Computed values

crystal  symmetry  system  method  remark  volume [Å3/atom]
BiIn2N  No. 156  -  GGA-PBEsol  doubtful: it relaxed to a cell whose proportions differ from the given one's by over 8%  22.8
La3Li2Sn2  No. 71  -  PET-MAD-S 1.6 (machine-learned potential)  -  28.9
GeNbPt  No. 62  -  PET-MAD-S 1.6 (machine-learned potential)  -  16.0
HfLi2N6Zr3  No. 8  under 2 GPa pressure  r²SCAN  -  11.6